First-principles data

According to DD-RSH-CAM, interstitial F in Ta3N5 (Cmcm) (remark: the guest may have taken a host atom's site) has a distance from the F atom to its nearest neighbour, Ta (charge +5) of 2.14 Å.